DFT results

Sn substituting for Sb (5-fold site) in Sr2Rh4BiSb3 (space group C222) (1 in 9) was studied in optB86b-vdW (remark: doubtful: it includes the strain energy of another functional's geometry), where its ΔE_sub equals 0.18 eV.
Within HSE06, the (110) face of Au1 C2 Rb1 (space group No. 123) (12.6 Å film) is found to have a calculated energy band gap of 3.02 eV.
A neutral H interstitial defect in Ni3 Ru1 V4 Zr4 (space group No. 38) (36-atom cell) was studied in r2SCAN+rVV10, where its average DOS within approximately ±0.4 eV of the Fermi level equals 0.984 states/eV per atom.
Within PBEsol, the (010) face of O3 Si1 Sr1 (space group No. 33) (16.9 Å film) is found to have an ionization energy of 5.57 eV.
The (100) face of ordered Cd₀.₄Zn₀.₆S₀.₂Se₀.₈ (space group No. 5) (9.1 Å film) was studied in r2SCAN+D4, where its electron affinity (EA) equals 4.25 eV.
cubic ReO₃ (space group No. 221) was studied in PBEsol, where its unit-cell parameter a equals 3.746 angstrom, its density equals 7.398 g cm⁻³, its mean nearest-neighbour distance equals 1.873 angstrom and its average distance between Re and its 6 nearest neighbours equals 1.873 angstrom. Measurements on it find a = 3.734 Å (simple cubic) and a density of 7.38 g/cm³ (D0_9).
Within PBEsol, I-site S in Cs1 I3 Mg1 (space group No. 194) (1 in 18) is found to have a total spin moment per cell of 0.999 Bohr magnetons and a maximum local spin moment of 0.401 Bohr magnetons.
The (001) surface of ScInZnSe3 (space group P21/m) (9.7 Å film) was studied in WC, where its ionization energy equals 5.17 eV.
Cu2 Gd1 O8 Y3 (space group No. 38) was studied in r2SCAN, where its E_f equals -2.94 eV/atom.
Within r2SCAN+rVV10, the (110) face of Cs2 Ni3 S4 (space group No. 69) (5.0 Å film) (remark: doubtful: the cells may differ in a second way, such as a distortion that only some of them made, so their differences needn't come from the stated change) is found to have an ionization energy of 2.96 eV.
Sc-site Bi (next to 3 Se) in Co2 Sc7 Se2 (space group No. 44) (1 in 21) was studied in PBEsol, where its average DOS within approximately ±0.4 eV of the Fermi level equals 0.826 states/eV per atom.
Within MACE-MPA-0 (machine-learned potential), Al3 Au3 S1 Se5 (space group No. 8) is found to have a G_VRH of 19.91 GPa, a modulus of elasticity (Hill average) of 54.07 GPa, a Γ-point frequency of the computational cell's topmost phonon branch of 369.9 cm-1, a ΔH_mix relative to AuAlS₂ (R-3m) and AuAlSe₂ (R-3m) of 3.651 meV atom⁻¹, a Poisson's ratio ν_H in the Hill approximation of 0.358 and a longitudinal sound speed in the polycrystalline material of 3.678 km s⁻¹.
Ge4 Hf2 Ta3 (space group No. 14) was studied in HSEsol, where its average DOS within approximately ±0.4 eV of the Fermi level equals 0.302 states/eV per atom.
Mg-site Zn in Mg1 Pt2 (space group No. 141) (1 in 8) was studied in r2SCAN+rVV10, where its ΔE_sub equals 0.77 eV.
Within PBEsol+DMFT, a neutral Mo vacancy in Mo2 Nb1 S8 Ti1 (space group No. 44) (24-atom cell) is found to have a largest long-lived d-shell local moment in the paramagnetic state of 0.283 Bohr magnetons and a largest equal-time local magnetic moment of any d shell of 1.756 Bohr magnetons.
Within LDA, Hf2 Pd1 (space group No. 227) is found to have an average DOS within approximately ±0.4 eV of the Fermi level of 1.112 states/eV per atom.
S substituting for Cl (site 1 of 2) in Na2CdSnCl6 (space group R3) (1 in 24) was studied in HSE06, where its unit-cell parameter a equals 6.985 angstrom, its c equals 18.79 angstrom, its average nearest-neighbor distance at the 4-coordinate dopant site equals 2.640 angstrom and its change in average atomic volume equals -0.562 %.
Within TM, the (110) face of Co3 Ga2 V1 (space group No. 123) (7.6 Å film) (remark: doubtful: it includes the strain energy of another functional's geometry) is found to have a surface energy σ of 2.53 J m⁻².
A neutral Nb vacancy in Br2 Cs2 I4 Nb1 (space group No. 139) (36-atom cell, from the pure elements) was studied in PBEsol, where its formation energy equals 3.78 eV.
The (001) face of Au8 In1 Sn2 (space group No. 12) (19.3 Å film) was studied in optPBE-vdW (remark: doubtful: the cells may differ in a second way, such as a distortion that only some of them made, so their differences needn't come from the stated change), where its average DOS within approximately ±0.2 eV of the Fermi level equals 0.379 states/eV per atom.
Within PET-OMAD-S (machine-learned potential), Ta9Nb2 (space group C2/m) is found to have an E_f of 0.00 eV/atom.
Within PBEsol, a neutral Pt vacancy (site 1 of 4) in CrPt9Cu2 (space group P4/mmm) (48-atom cell) is found to have an average DOS within approximately ±0.4 eV of the Fermi level of 0.989 states/eV per atom, a spin polarisation in the vicinity of the Fermi level of 14.08 %, a total spin moment per cell of 9.638 Bohr magnetons and a maximum local spin moment of 2.313 Bohr magnetons.
A two-dimensional crystal of Cu1 O4 Sn3 was studied in r2SCAN, where its average DOS within approximately ±0.4 eV of the Fermi level equals 0.112 states/eV per atom.
Within MS0, Cs2 F6 Rb1 Sc1 (space group No. 225) (remark: doubtful: the cell and its end members may not have kept one structure) is found to have a ΔH_mix relative to Cs₃ScF₆ (Fm-3m) and Rb₃ScF₆ (Fm-3m) of -36.57 meV atom⁻¹.
Within r2SCAN+rVV10, a neutral H vacancy (site 1 of 2) in K4H3Cl (space group Cmmm) (48-atom cell) is found to have a total spin moment per cell of 1 Bohr magnetons and a maximum local spin moment of 0.024 Bohr magnetons.
Within SevenNet-l3i5 (machine-learned potential), Mg2Cd3AgCu2 (space group C222) is found to have an E_f of -0.05 eV/atom.
ordered SiS₁.₅Se₀.₅ (space group No. 8) was studied in PBE0, where its calculated largest gap near E_F equals 4.508 eV and its calculated ε(lowest unoccupied) − ε(highest occupied) equals 4.508 eV.
Within HSE06, a (100) thin film of Sb3 Sc2 Y1 (about 8 Å thick ({110} on the underlying cubic axes)) is found to have a work function of 4.08 eV.
Bi1 In1 Sn1 (space group No. 216) was studied in PBEsol (remark: doubtful), where its average DOS within approximately ±0.4 eV of the Fermi level equals 0.291 states/eV per atom.
Within MEAM (force field), Co1 Cr3 (space group No. 63) (remark: without LO-TO splitting) is found to have a maximum zone-center phonon frequency (no LO-TO splitting) of 259 cm-1.
Nb substituting for Zr in ZrIrPtZn (space group I-4m2) (1 in 8) was studied in HSE06 (remark: doubtful: it includes the strain energy of another functional's geometry), where its ΔE_sub equals 1.01 eV.
A two-dimensional crystal of Ge1 I2 (space group No. 164) (4 layers) was studied in HSE06, where its ionization energy equals 6.21 eV.